First-principles data

10^17.9 cm⁻³ Zn-doped GaSb from growth at 700 °C and anion share 0.5
functional: VASP (PBEsol with hybrid band edges)
remark: in holes, at the solubility limit
log10 of the doping limit per cubic centimeter: 20.33